DFT results

AM05 run on double perovskite Ba2ScTaO6 in Fm-3m finished: energy of formation = -3.35 eV/atom
AM05 run on Mg3Pt2Cu in Cmmm finished: energy of formation = -0.53 eV/atom
hybrid DFT (HSE06) run on HfMoV4 in F-43m finished: energy of formation = -0.02 eV/atom
hybrid DFT (HSE06) run on ZrCdGa2 in P4/mmm finished: energy of formation = -0.43 eV/atom
SOGGA run on HfSi in Cmcm finished: energy of formation = -0.97 eV/atom; vs experiment: HfSi (Pnma): formation enthalpy = -142 kJ/mol, or -0.737 eV/atom (298 K)
PET-MAD-S 1.6+D3(BJ) (machine-learned potential) run on Ba2MgF6 in I4/mmm finished: energy of formation = -4.15 eV/atom
SevenNet-l3i5 (machine-learned potential) run on ZrTaC in R3m finished: energy of formation = -0.58 eV/atom
DFT (LDA) run on Fr2K2OI2 in I4/mmm (remark: doubtful: it includes the strain energy of another functional's geometry) finished: energy of formation = -1.56 eV/atom
PET-OMAD-S+D3(BJ) (machine-learned potential) run on Cu2CdSnSe3Te in Cm finished: energy of formation = -0.21 eV/atom
hybrid DFT (HSE06) run on CdSnO3 in R3c finished: energy of formation = -1.43 eV/atom
DFT-PBEsol run on InGa2AlP4 in Amm2 (remark: doubtful: two programs disagree under PBEsol) finished: energy of formation = -0.38 eV/atom
SevenNet-l3i5 (machine-learned potential) run on Na2MgCl4 in Cmmm finished: energy of formation = -1.88 eV/atom
DFT-PBEsol run on MgHg3S2Te2 in Pm finished: energy of formation = -0.34 eV/atom
DFT-PBEsol run on YSc3Ag6 in Amm2 finished: energy of formation = -0.30 eV/atom
DFT (LDA) run on NaInSe2 in P-6m2 finished: energy of formation = -0.52 eV/atom
WC run on LiNaHgF6 in P312 (remark: doubtful: it includes the strain energy of another functional's geometry) finished: energy of formation = -1.68 eV/atom
rSCAN run on In2AlNSb2 in I-4m2 finished: energy of formation = 0.05 eV/atom
DFT (LDA) run on PbSn4O9 in C2 (remark: doubtful: it includes the strain energy of another functional's geometry) finished: energy of formation = -1.79 eV/atom
r²SCAN+D3(BJ) run on Ga2S2Te in Cc finished: energy of formation = -0.69 eV/atom
r²SCAN+D3(BJ) run on Bi2OTe2 in C2/m finished: energy of formation = -0.57 eV/atom
hybrid DFT (HSE06) run on ZnMg2 in I4/mcm finished: energy of formation = -0.05 eV/atom
DFT (LDA) run on HfPdCuSn in F-43m finished: energy of formation = -0.47 eV/atom
r²SCAN+rVV10 run on W2S3O3 in C2/m finished: energy of formation = -1.23 eV/atom
r²SCAN+rVV10 run on Sc2ZrN2 in R-3m (remark: doubtful: it includes the strain energy of another functional's geometry) finished: energy of formation = -1.77 eV/atom
BEEF-vdW run on SrRuTeO6 in P312 finished: energy of formation = -1.60 eV/atom
BEEF-vdW run on Ni2AuPb in Fm-3m finished: energy of formation = 0.14 eV/atom
PET-OMAD-S (machine-learned potential) run on LaScMo10 in I4/mmm finished: energy of formation = 0.16 eV/atom
r²SCAN+D3(BJ)-ATM run on Mo6RhAg in Pm-3 finished: energy of formation = 0.23 eV/atom
DFT-PBEsol run on Be4SeS3 in Amm2 finished: energy of formation = -0.96 eV/atom
DFT (LDA) run on AgCuZnSiSe4 in I-4 finished: energy of formation = -0.34 eV/atom
DFT (r2SCAN) run on AlCdPt2In2 in P-4m2 finished: energy of formation = -0.59 eV/atom
DFT-PBEsol run on PtPd2Mg in P4/mmm finished: energy of formation = -0.50 eV/atom